DFT results

At the LAK on r²SCAN geometries level, an In atom (neighbours O at 2.10, 2.16, 2.16, 2.22, 2.30 and 2.56 Å; nearest metal Zn at 3.06 Å; 4.36 Å from the defect) at interstitial H (charge 0; as H on metal; nearest metals Zn at 1.7 Å, In at 2.4 Å, Zn at 2.8 Å, In at 2.9 Å and Zn at 3.1 Å) in amorphous In-Zn oxide (In:Zn = 1:2) (remark: a learned potential made the glass; the structure isn't a minimum in HSE06; the isotropic part lacks core polarization; this form is never the stable one in HSE06) shows a ¹¹⁵In isotropic hyperfine coupling constant of -66.4 MHz, an A_min(¹¹⁵In) (hyperfine principal value of smallest magnitude) of -64.0 MHz, a principal hyperfine parameter Aii of ¹¹⁵In (second largest in magnitude) of -67.3 MHz and a ¹¹⁵In A-tensor principal value (largest by absolute value) of -68.0 MHz.
At the LAK on r²SCAN geometries level, an In atom (neighbours O at 2.09, 2.10, 2.14, 2.21 and 2.22 Å; nearest metal Ga at 2.99 Å; 3.76 Å from the defect) at an O vacancy holding one H (charge 0; as H on metal; the missing O was bonded to 1 In, 1 Ga and 1 Zn; nearest metals In at 1.7 Å, Zn at 2.2 Å, Zn at 3.2 Å, In at 3.4 Å and Ga at 3.4 Å) in amorphous InGaZnO4 of low density (4.75 g/cm³) (remark: not checked against measurements; a learned potential made the glass; the isotropic part lacks core polarization; this form is never the stable one in HSE06) shows a ¹¹⁵In isotropic hyperfine coupling constant of 106 MHz, an A_min(¹¹⁵In) (hyperfine principal value of smallest magnitude) of 103 MHz, a principal hyperfine parameter Aii of ¹¹⁵In (second largest in magnitude) of 104 MHz and a ¹¹⁵In A-tensor principal value (largest by absolute value) of 112 MHz.
According to HSE06 on r²SCAN geometries, an In atom (neighbours O at 2.04, 2.07, 2.10, 2.12 and 2.23 Å; nearest metal In at 3.19 Å; 2.45 Å from the defect) at an O vacancy (charge +1; the missing O was bonded to 3 In and 1 Zn; nearest metals In at 2.0 Å, In at 2.3 Å, Zn at 2.4 Å, In at 2.4 Å and Zn at 3.2 Å) in a-InGaZnO (In:Ga:Zn = 4:1:1) (remark: not checked against measurements; a learned potential made the glass; it may ionize in a larger cell; this method's Ga and In couplings were 30 to 70% too small in two measured radicals; the isotropic part lacks core polarization; this form is never the stable one in HSE06) has a ¹¹⁵In isotropic hyperfine coupling constant of 122 MHz, an A_min(¹¹⁵In) (hyperfine principal value of smallest magnitude) of 120 MHz, a principal hyperfine parameter Aii of ¹¹⁵In (second largest in magnitude) of 120 MHz and a ¹¹⁵In A-tensor principal value (largest by absolute value) of 127 MHz.
At the r2SCAN level, an In atom (neighbours O at 2.07, 2.08, 2.14 and 2.15 Å; nearest metal In at 3.00 Å; 2.8 Å from the defect) at an O vacancy holding one H (charge 0; as H on metal; the missing O was bonded to 3 In and 1 Zn; nearest metals Zn at 1.9 Å, In at 2.2 Å, In at 2.8 Å, In at 3.4 Å and Zn at 3.8 Å) in a-InGaZnO (In:Ga:Zn = 1:1:2) (remark: not checked against measurements; a learned potential made the glass; this method's Ga and In couplings were 30 to 70% too small in two measured radicals; the isotropic part lacks core polarization; this form is never the stable one in HSE06) shows a ¹¹⁵In isotropic hyperfine coupling constant of 255 MHz, an A_min(¹¹⁵In) (hyperfine principal value of smallest magnitude) of 224 MHz, a principal hyperfine parameter Aii of ¹¹⁵In (second largest in magnitude) of 226 MHz and a ¹¹⁵In A-tensor principal value (largest by absolute value) of 314 MHz.
At the HSE06 on r²SCAN geometries level, an In atom (neighbours O at 2.01, 2.04, 2.06 and 2.10 Å; nearest metal Zn at 2.88 Å; 4.49 Å from the defect) at an O vacancy (charge +1; the missing O was bonded to 2 Ga and 1 Zn; nearest metals Ga at 1.7 Å, Zn at 2.9 Å, Ga at 3.0 Å, Ga at 3.1 Å and Ga at 3.3 Å) in a-InGaZnO (In:Ga:Zn = 1:3:2) (remark: not checked against measurements; a learned potential made the glass; this method's Ga and In couplings were 30 to 70% too small in two measured radicals; the isotropic part lacks core polarization; this form is never the stable one in HSE06) shows a ¹¹⁵In isotropic hyperfine coupling constant of 234 MHz, an A_min(¹¹⁵In) (hyperfine principal value of smallest magnitude) of 229 MHz, a principal hyperfine parameter Aii of ¹¹⁵In (second largest in magnitude) of 229 MHz and a ¹¹⁵In A-tensor principal value (largest by absolute value) of 244 MHz.
According to r2SCAN, the metal with the most spin at an O vacancy holding one H (charge 0; with one electron trapped on metals) in amorphous In-Ga-Zn oxide (In:Ga:Zn = 2:3:1) (remark: not checked against measurements; a learned potential made the glass; this method's Ga and In couplings were 30 to 70% too small in two measured radicals; the isotropic part lacks core polarization; such forms are almost never the stable ones; some sites may ionize in a larger cell) has an isotropic ¹¹⁵In hyperfine coupling (mean over 4 sites where that is In) of 3429 MHz, an isotropic ¹¹⁵In HFCC (minimum over 4 sites with In as that atom) of 1650 MHz, a ¹¹⁵In isotropic hyperfine parameter a_iso (upper end of the range over 4 sites where that metal is In) of 5739 MHz, a scatter (1σ) of the isotropic ¹¹⁵In hyperfine coupling (over 4 sites where that is In) of 1939 MHz, an isotropic ⁶⁹Ga hyperfine coupling (mean over 4 sites where that is Ga) of 2054 MHz and an isotropic ⁶⁹Ga hyperfine coupling (lowest of 4 sites where that is Ga) of 1492 MHz.
At the LAK on r²SCAN geometries level, an In atom (neighbours O at 2.12, 2.18, 2.21 and 2.21 Å; H at 1.80 Å; nearest metal In at 3.26 Å; 1.8 Å from the defect) at an O vacancy holding one H (charge 0; as H on metal; the missing O was bonded to 3 In; nearest metals In at 2.1 Å, In at 2.5 Å, In at 2.5 Å, In at 3.3 Å and In at 3.6 Å) in glassy In2O3 (remark: not checked against measurements; a learned potential made the glass; it may ionize in a larger cell; the isotropic part lacks core polarization; this form is never the stable one in HSE06) shows a ¹¹⁵In isotropic hyperfine coupling constant of 412 MHz, an A_min(¹¹⁵In) (hyperfine principal value of smallest magnitude) of 394 MHz, a principal hyperfine parameter Aii of ¹¹⁵In (second largest in magnitude) of 394 MHz and a ¹¹⁵In A-tensor principal value (largest by absolute value) of 447 MHz.
According to r2SCAN, an In atom (neighbours O at 2.01, 2.04, 2.12, 2.23 and 2.31 Å; nearest metal In at 3.27 Å; 2.28 Å from the defect) at an O vacancy (charge +1; the missing O was bonded to 3 In; nearest metals In at 2.0 Å, In at 2.1 Å, In at 2.3 Å, In at 3.3 Å and Ga at 3.6 Å) in amorphous In-Ga-Zn oxide (In:Ga:Zn = 3:1:1) (remark: not checked against measurements; a learned potential made the glass; it may ionize in a larger cell; this method's Ga and In couplings were 30 to 70% too small in two measured radicals; the isotropic part lacks core polarization; this form is never the stable one in HSE06) has a ¹¹⁵In isotropic hyperfine coupling constant of 168 MHz, an A_min(¹¹⁵In) (hyperfine principal value of smallest magnitude) of 164 MHz, a principal hyperfine parameter Aii of ¹¹⁵In (second largest in magnitude) of 165 MHz and a ¹¹⁵In A-tensor principal value (largest by absolute value) of 177 MHz.
According to HSE06 on r²SCAN geometries, an In atom (neighbours O at 2.07, 2.10, 2.15 and 2.25 Å; nearest metal Zn at 2.95 Å; 1.9 Å from the defect) with the most spin in its sphere at an O vacancy (charge +1; the missing O was bonded to 2 In, 1 Ga and 1 Zn; nearest metals In at 1.9 Å, Zn at 2.2 Å, Ga at 2.3 Å, In at 2.8 Å and Zn at 3.7 Å) in a-InGaZnO (In:Ga:Zn = 2:1:3) (remark: not checked against measurements; a learned potential made the glass; this method's Ga and In couplings were 30 to 70% too small in two measured radicals; the isotropic part lacks core polarization; this form is never the stable one in HSE06) has a ¹¹⁵In isotropic hyperfine coupling constant of 2829 MHz, an A_min(¹¹⁵In) (hyperfine principal value of smallest magnitude) of 2738 MHz, a principal hyperfine parameter Aii of ¹¹⁵In (second largest in magnitude) of 2742 MHz and a ¹¹⁵In A-tensor principal value (largest by absolute value) of 3007 MHz.
At the r2SCAN level, an In atom (neighbours O at 2.09, 2.10, 2.13 and 2.29 Å; nearest metal Ga at 3.10 Å; 1.94 Å from the defect) with the most spin in its sphere at an O vacancy (charge +1; the missing O was bonded to 1 In and 2 Ga; nearest metals Ga at 1.7 Å, In at 1.9 Å, Ga at 2.5 Å, Ga at 3.3 Å and In at 3.4 Å) in amorphous In-Ga oxide (In:Ga = 1:1) (remark: not checked against measurements; a learned potential made the glass; this method's Ga and In couplings were 30 to 70% too small in two measured radicals; the isotropic part lacks core polarization; this form is never the stable one in HSE06) shows a ¹¹⁵In isotropic hyperfine coupling constant of 2056 MHz, an A_min(¹¹⁵In) (hyperfine principal value of smallest magnitude) of 1969 MHz, a principal hyperfine parameter Aii of ¹¹⁵In (second largest in magnitude) of 1971 MHz and a ¹¹⁵In A-tensor principal value (largest by absolute value) of 2230 MHz.
According to HSE06 on r²SCAN geometries, an In atom (neighbours O at 2.10, 2.11, 2.12, 2.18 and 2.29 Å; nearest metal Ga at 3.22 Å; 3.1 Å from the defect) at an O vacancy (charge +1; the missing O was bonded to 1 In and 2 Ga; nearest metals In at 2.1 Å, Ga at 2.3 Å, Ga at 2.4 Å, In at 3.1 Å and Ga at 3.5 Å) in a-In-Ga-O (cation ratio In:Ga = 1:2) (remark: not checked against measurements; a learned potential made the glass; this method's Ga and In couplings were 30 to 70% too small in two measured radicals; the isotropic part lacks core polarization; this form is never the stable one in HSE06) has a ¹¹⁵In isotropic hyperfine coupling constant of 145 MHz, an A_min(¹¹⁵In) (hyperfine principal value of smallest magnitude) of 141 MHz, a principal hyperfine parameter Aii of ¹¹⁵In (second largest in magnitude) of 142 MHz and a ¹¹⁵In A-tensor principal value (largest by absolute value) of 153 MHz.
At the r2SCAN level, an In atom (neighbours O at 2.06, 2.07, 2.10, 2.10 and 2.33 Å; H at 2.29 Å; nearest metal Zn at 3.19 Å; 2.17 Å from the defect) at an O vacancy holding two H (charge +1; as two H on metals; the missing O was bonded to 3 In and 1 Zn; nearest metals In at 2.2 Å, In at 2.2 Å, In at 2.5 Å, Zn at 2.6 Å and In at 3.3 Å) in amorphous In-Zn oxide (In:Zn = 2:1) (remark: a learned potential made the glass; the structure isn't a minimum in HSE06; this method's Ga and In couplings were 30 to 70% too small in two measured radicals; the isotropic part lacks core polarization; this form is never the stable one in HSE06) shows a ¹¹⁵In isotropic hyperfine coupling constant of -83.0 MHz, an A_min(¹¹⁵In) (hyperfine principal value of smallest magnitude) of -73.0 MHz, a principal hyperfine parameter Aii of ¹¹⁵In (second largest in magnitude) of -88.0 MHz and a ¹¹⁵In A-tensor principal value (largest by absolute value) of -89.0 MHz.
At the HSE06 on r²SCAN geometries level, an In atom (neighbours O at 2.10, 2.18, 2.32 and 2.35 Å; H at 2.04 Å; nearest metal Ga at 2.95 Å; 1.84 Å from the defect) at an O vacancy holding one H (charge 0; as H on metal; the missing O was bonded to 1 In, 1 Ga and 1 Zn; nearest metals Ga at 1.7 Å, In at 1.8 Å, Zn at 2.1 Å, Ga at 3.5 Å and Zn at 3.6 Å) in a-InGaZnO (In:Ga:Zn = 1:4:1) (remark: not checked against measurements; a learned potential made the glass; it may ionize in a larger cell; this method's Ga and In couplings were 30 to 70% too small in two measured radicals; the isotropic part lacks core polarization; this form is never the stable one in HSE06) shows a ¹¹⁵In isotropic hyperfine coupling constant of 1879 MHz, an A_min(¹¹⁵In) (hyperfine principal value of smallest magnitude) of 1817 MHz, a principal hyperfine parameter Aii of ¹¹⁵In (second largest in magnitude) of 1828 MHz and a ¹¹⁵In A-tensor principal value (largest by absolute value) of 1994 MHz.
According to HSE06 on r²SCAN geometries, an In atom (neighbours O at 2.04, 2.07, 2.08 and 2.10 Å; nearest metal Zn at 3.10 Å; 2.45 Å from the defect) at an O vacancy (charge +1; the missing O was bonded to 2 In and 2 Zn; nearest metals Zn at 1.8 Å, Zn at 2.3 Å, In at 2.4 Å, In at 2.6 Å and Zn at 2.8 Å) in a-In-Zn-O (cation ratio In:Zn = 1:3) (remark: not checked against measurements; a learned potential made the glass; it may ionize in a larger cell; this method's Ga and In couplings were 30 to 70% too small in two measured radicals; the isotropic part lacks core polarization; this form is never the stable one in HSE06) has a ¹¹⁵In isotropic hyperfine coupling constant of 185 MHz, an A_min(¹¹⁵In) (hyperfine principal value of smallest magnitude) of 179 MHz, a principal hyperfine parameter Aii of ¹¹⁵In (second largest in magnitude) of 180 MHz and a ¹¹⁵In A-tensor principal value (largest by absolute value) of 194 MHz.
At the HSE06 on r²SCAN geometries level, an In atom (neighbours O at 2.01, 2.06, 2.23 and 2.25 Å; nearest metal Zn at 3.15 Å; 2.1 Å from the defect) at an O vacancy (charge +1; the missing O was bonded to 3 In and 1 Zn; nearest metals In at 1.9 Å, In at 2.1 Å, In at 2.7 Å, Zn at 2.7 Å and In at 3.6 Å) in a-InGaZnO (In:Ga:Zn = 5:1:3) (remark: not checked against measurements; a learned potential made the glass; it may ionize in a larger cell; this method's Ga and In couplings were 30 to 70% too small in two measured radicals; the isotropic part lacks core polarization; this form is never the stable one in HSE06) shows a ¹¹⁵In isotropic hyperfine coupling constant of 503 MHz, an A_min(¹¹⁵In) (hyperfine principal value of smallest magnitude) of 465 MHz, a principal hyperfine parameter Aii of ¹¹⁵In (second largest in magnitude) of 470 MHz and a ¹¹⁵In A-tensor principal value (largest by absolute value) of 574 MHz.
At the HSE06 on r²SCAN geometries level, the metal with the most spin at an O vacancy (charge +1) in a-InGaZnO (In:Ga:Zn = 4:2:3) (remark: not checked against measurements; a learned potential made the glass; this method's Ga and In couplings were 30 to 70% too small in two measured radicals; the isotropic part lacks core polarization; such forms are almost never the stable ones; most sites may ionize in a larger cell) shows an isotropic ¹¹⁵In hyperfine coupling (mean over 10 sites where that is In) of 3065 MHz, an isotropic ¹¹⁵In HFCC (minimum over 10 sites with In as that atom) of 1404 MHz, a ¹¹⁵In isotropic hyperfine parameter a_iso (upper end of the range over 10 sites where that metal is In) of 6028 MHz and a scatter (1σ) of the isotropic ¹¹⁵In hyperfine coupling (over 10 sites where that is In) of 1286 MHz.
According to LAK on r²SCAN geometries, an In atom (neighbours O at 2.04, 2.05, 2.07 and 2.17 Å; nearest metal Zn at 2.92 Å; 2.27 Å from the defect) at an O vacancy (charge +1; the missing O was bonded to 1 In and 2 Zn; nearest metals Zn at 1.9 Å, Zn at 1.9 Å, In at 2.3 Å, Zn at 2.8 Å and Zn at 3.1 Å) in a-InGaZnO (In:Ga:Zn = 5:1:6) (remark: not checked against measurements; a learned potential made the glass; it may ionize in a larger cell; the isotropic part lacks core polarization; this form is never the stable one in HSE06) has a ¹¹⁵In isotropic hyperfine coupling constant of 143 MHz, an A_min(¹¹⁵In) (hyperfine principal value of smallest magnitude) of 131 MHz, a principal hyperfine parameter Aii of ¹¹⁵In (second largest in magnitude) of 133 MHz and a ¹¹⁵In A-tensor principal value (largest by absolute value) of 166 MHz.
According to LAK on r²SCAN geometries, an In atom (neighbours O at 2.04, 2.08, 2.13, 2.16 and 2.18 Å; nearest metal Zn at 3.01 Å; 4.5 Å from the defect) at interstitial H (charge 0; as H on metal; nearest metals Zn at 1.7 Å, Ga at 3.0 Å, Zn at 3.4 Å, In at 3.4 Å and In at 3.5 Å) in a-InGaZnO (In:Ga:Zn = 2:1:2) (remark: a learned potential made the glass; the structure isn't a minimum in HSE06; the isotropic part lacks core polarization; this form is never the stable one in HSE06) has a ¹¹⁵In isotropic hyperfine coupling constant of -34.0 MHz, an A_min(¹¹⁵In) (hyperfine principal value of smallest magnitude) of -30.9 MHz, a principal hyperfine parameter Aii of ¹¹⁵In (second largest in magnitude) of -35.1 MHz and a ¹¹⁵In A-tensor principal value (largest by absolute value) of -36.0 MHz.
At the LAK on r²SCAN geometries level, an In atom (neighbours O at 2.09, 2.13, 2.14, 2.20 and 2.27 Å; nearest metal Zn at 3.22 Å; 3.78 Å from the defect) at an O vacancy (charge +1; the missing O was bonded to 3 In and 1 Ga; nearest metals In at 2.4 Å, In at 2.4 Å, In at 2.6 Å, Ga at 2.9 Å and Zn at 3.1 Å) in a-InGaZnO (In:Ga:Zn = 1:2:1) (remark: not checked against measurements; a learned potential made the glass; it may ionize in a larger cell; the isotropic part lacks core polarization; this form is never the stable one in HSE06) shows a ¹¹⁵In isotropic hyperfine coupling constant of 94.0 MHz, an A_min(¹¹⁵In) (hyperfine principal value of smallest magnitude) of 93.0 MHz, a principal hyperfine parameter Aii of ¹¹⁵In (second largest in magnitude) of 94.0 MHz and a ¹¹⁵In A-tensor principal value (largest by absolute value) of 94.0 MHz.
At the LAK on r²SCAN geometries level, an In atom (neighbours O at 2.08, 2.14, 2.16, 2.16 and 2.25 Å; nearest metal Zn at 3.07 Å; 4.17 Å from the defect) at an O vacancy holding one H (charge 0; as H on metal; the missing O was bonded to 1 In, 1 Ga and 1 Zn; nearest metals Zn at 1.9 Å, Ga at 1.9 Å, In at 2.2 Å, Ga at 3.3 Å and Ga at 3.8 Å) in a-InGaZnO (In:Ga:Zn = 3:2:1) (remark: not checked against measurements; a learned potential made the glass; the isotropic part lacks core polarization; this form is never the stable one in HSE06) shows a ¹¹⁵In isotropic hyperfine coupling constant of 112 MHz, an A_min(¹¹⁵In) (hyperfine principal value of smallest magnitude) of 108 MHz, a principal hyperfine parameter Aii of ¹¹⁵In (second largest in magnitude) of 109 MHz and a ¹¹⁵In A-tensor principal value (largest by absolute value) of 119 MHz.